Crystal  Symmetry  System  Method  Result
Ga2PSb  P-4m2  +0.5% biaxial strain in the (001) plane  PBE0  theoretical band gap 1.56 eV
Ti5SiN8  I-4  +1% uniaxial strain along [100]  GFN1-xTB (tight binding)  volume 10.6 Å³/atom